DFT (LDA) run on Pb3SnCd2Te6 in P-3m1, P-3m1 order with 17% unlike pairs (remark: doubtful: it includes the strain energy of another functional's geometry) finished: energy relative to the P3m1 ordering = 0.291 meV/atom
SevenNet-0 (machine-learned potential) run on Rh2Pt7 in P-31m, no. 162 finished: GH = 51.54 GPa, modulus of elasticity (Hill average) = 144.3 GPa, C11 = 339.3 GPa, C12 = 208.4 GPa, C13 = 181.2 GPa, C33 = 347.6 GPa
r2SCAN+rVV10+SOC run on La2AgAuSn4 in Amm2 finished: atomic volume = 25.4 Å³/atom
SevenNet-l3i5 (machine-learned potential) run on CuSbF6 in P-31c (remark: doubtful: it includes the strain energy of another functional's geometry) finished: ΔHf = -2.04 eV per atom
SG4 run on LuPt2Al2 in P4/nmm, no. 129 finished: atomic volume = 17.5 Å³/atom
r2SCAN+D3(BJ) run on C26H12F6P2S4 in P-1, no. 2 (remark: doubtful) finished: average electron effective mass = 3.71 m_0
HSE12 run on Sn2SeTe, sheet, biaxial in-plane strain ε = +2.4% finished: calculated smallest direct gap = 1.243 eV
DFT-PBEsol run on Mg7Ga in P-6m2 finished: ΔHf = -0.03 eV per atom
DFT-PBEsol run on wurtzite magnesium telluride, -3% strain applied along the [11-20] axis finished: average electron effective mass = 0.17 m_0
DFT (r2SCAN) run on Au4NiGa in Cmmm, no. 65 finished: ΔHf = -0.05 eV per atom
DFT-PBEsol run on LiNbO3-type magnesium titanate, +0.75% strain applied along the [1-100] axis (remark: doubtful: two programs disagree under PBEsol) finished: average electron effective mass = 1.82 m_0
DFT-PBEsol run on CaAuSb in P6_3mc, no. 186, (10-10) plane strained biaxially by +2.4%, remaining dimensions unchanged finished: strain-induced change in total energy = 10.86 meV/atom, average in-plane stress (σxx + σyy)/2 (tensile > 0) = 2.900 GPa
DFT (r2SCAN) run on RhCo2Ni8 in C2/m, -2.4% biaxial strain in the (010) plane, other dimensions held finished: calculated VBM–CBM gap = 0.00 eV
hybrid DFT (HSE06) run on MoIr2Co in Amm2, no. 38 finished: D(E) averaged from about 0.2 eV below to about 0.2 eV above EF = 0.345 states/eV per atom, spin polarization near the Fermi level = 26.91 %, max. atomic spin moment ms = 2.064 μB
hybrid DFT (HSE06) run on pyrite-type GeN2 in Pa-3, -1% uniaxial strain along [111] finished: atomic volume = 8.4 Å³/atom
hybrid DFT (HSE06) run on Sr4AuZn3 in Pmm2 finished: D(E) averaged from about 0.2 eV below to about 0.2 eV above EF = 0.682 states/eV per atom